Calculated properties

We ran hybrid DFT (HSE06) on La2Ni4Sb2CN (C2/m, No. 12) and found that its mean density of states in a window of roughly ±0.2 eV centred on EF is 0.392 states/eV per atom.

We ran DFT (r2SCAN) on HfTaAg (P4/nmm) and found that its mean density of states in a window of roughly ±0.2 eV centred on EF is 0.785 states/eV per atom.

When dimanganese boride (Mn2B) (I4/mcm, No. 140) ([100] axis strained uniaxially by -1.5%) is calculated with DFT (r2SCAN), the mean density of states in a window of roughly ±0.2 eV centred on EF is 0.799 states/eV per atom, the energy relative to the unstrained structure is 2.796 meV/atom and the uniaxial stress (tension positive) is -6.892 GPa.

When LaAgIn2Al (I-4m2, No. 119) is calculated with BEEF-vdW, the mean density of states in a window of roughly ±0.2 eV centred on EF is 0.303 states/eV per atom.

When NbV2Se4Te2 (P3m1, No. 156) is calculated with r2SCAN+D3(BJ), the mean density of states in a window of roughly ±0.2 eV centred on EF is 0.382 states/eV per atom, the spin polarization near the Fermi level is 15.69 % and the maximum atom-resolved spin moment is 1.158 μ_B.

We ran HSEsol on PtCo3Ni (R3m, No. 160) ([010] axis strained uniaxially by -1.5%) and found that its mean density of states in a window of roughly ±0.2 eV centred on EF is 0.370 states/eV per atom, its spin polarization near the Fermi level is -34.81 %, its maximum atom-resolved spin moment is 2.252 μ_B, its energy relative to the unstrained structure is -28.46 meV/atom and its uniaxial stress (tension positive) is -3.667 GPa.

We ran PBEsol+SOC on FeCoSi (P3m1, No. 156) and found that its mean density of states in a window of roughly ±0.2 eV centred on EF is 0.680 states/eV per atom, its maximum atom-resolved spin moment is 2.596 μ_B and its max. abs. orbital moment on a single atom is 0.058 μ_B.

When MgPtGa (P-62m, No. 189) is calculated with WC, the mean density of states in a window of roughly ±0.2 eV centred on EF is 0.376 states/eV per atom.

When HfPdNiAl (P63mc) is calculated with LDA (VWN), the mean density of states in a window of roughly ±0.2 eV centred on EF is 0.599 states/eV per atom.

We ran DFT (r2SCAN) on B2 AgSc (Pm-3m, No. 221) and found that its mean density of states in a window of roughly ±0.2 eV centred on EF is 0.709 states/eV per atom and its average vF is 5.266 10⁵ m/s.

We ran HSEsol on SnSi8C (R3m) (-1.6% uniaxial strain along [11-20]) and found that its mean density of states in a window of roughly ±0.2 eV centred on EF is 0.097 states/eV per atom, its energy relative to the unstrained structure is 1.495 meV/atom and its uniaxial stress (tension positive) is -1.960 GPa.

We ran DFT (r2SCAN) on cupric oxide (CuO) (P4_2/mmc, No. 131) (+2.25% biaxial strain parallel to (110)) and found that its mean density of states in a window of roughly ±0.2 eV centred on EF is 0.554 states/eV per atom, its average vF is 2.993 10⁵ m/s, its energy relative to the unstrained structure is 4.354 meV/atom and its average in-plane stress (σxx + σyy)/2 (tensile > 0) is 3.042 GPa.

We ran DFT-PBEsol on Zr2As2Te (Immm) and found that its mean density of states in a window of roughly ±0.2 eV centred on EF is 0.222 states/eV per atom.

When FeCoPt2 (P4/mmm) (on the lattice of MoCoPt2) is calculated with DFT (r2SCAN), the mean density of states in a window of roughly ±0.2 eV centred on EF is 0.427 states/eV per atom, the average vF is 5.706 10⁵ m/s, the spin polarization near the Fermi level is -30.72 % and the maximum atom-resolved spin moment is 3.331 μ_B.

When Bi2RuScO6 (P4/mmm, No. 123) (at the lattice parameters of Bi2RuFeO6) is calculated with mTASK, the mean density of states in a window of roughly ±0.2 eV centred on EF is 0.457 states/eV per atom.

We ran DFT (r2SCAN) on Co6N (P-31m, No. 162) and found that its mean density of states in a window of roughly ±0.2 eV centred on EF is 0.811 states/eV per atom, its spin polarization near the Fermi level is -54.60 % and its maximum atom-resolved spin moment is 1.848 μ_B.

When MnN2Se2 (P-3m1, No. 164) (+1.5% biaxial strain parallel to (0001)) is calculated with rev-vdW-DF2, the mean density of states in a window of roughly ±0.2 eV centred on EF is 0.254 states/eV per atom, the spin polarization near the Fermi level is -49.08 %, the maximum atom-resolved spin moment is 2.810 μ_B, the energy relative to the unstrained structure is 1.495 meV/atom and the average in-plane stress (σxx + σyy)/2 (tensile > 0) is 0.718 GPa.

When TiAl8 (I4/mmm) is calculated with MS2, the mean density of states in a window of roughly ±0.2 eV centred on EF is 0.530 states/eV per atom.

We ran GAM on nickel dioxide (NiO2) (Fm-3m, No. 225) and found that its mean density of states in a window of roughly ±0.2 eV centred on EF is 0.886 states/eV per atom and its average vF is 2.279 10⁵ m/s.

We ran DFT (r2SCAN) on Ti2Ir2Co2CdGa (P-4m2, No. 115) (at the lattice parameters of Ti2Ir2Co2ZnGa) and found that its mean density of states in a window of roughly ±0.2 eV centred on EF is 0.337 states/eV per atom, its spin polarization near the Fermi level is 57.82 %, its Voigt–Reuss–Hill shear modulus is 73.84 GPa, its Hill-averaged Young's modulus is 201.3 GPa, its C11 is 388.4 GPa and its C12 is 120.5 GPa.

When mercurous fluoride (HgF) (P6_3mc, No. 186) is calculated with rev-vdW-DF2, the mean density of states in a window of roughly ±0.2 eV centred on EF is 0.295 states/eV per atom, the average vF is 6.668 10⁵ m/s and the relative energy vs. the I4/mmm polymorph is 316.9 meV/atom.

We ran r2SCAN+rVV10 on Y4Ni2ZnGa (R-3m, No. 166) and found that its mean density of states in a window of roughly ±0.2 eV centred on EF is 0.615 states/eV per atom.

When half-Heusler LiInSn is calculated with DFT-PBEsol, the mean density of states in a window of roughly ±0.2 eV centred on EF is 0.061 states/eV per atom, the Voigt–Reuss–Hill shear modulus is 24.41 GPa, the Hill-averaged Young's modulus is 60.94 GPa, the C11 is 64.78 GPa, the C12 is 28.18 GPa and the C44 is 29.60 GPa.

When Nb3Ag2 (P6_3/mmc, No. 194) is calculated with DFT (LDA), the mean density of states in a window of roughly ±0.2 eV centred on EF is 0.867 states/eV per atom.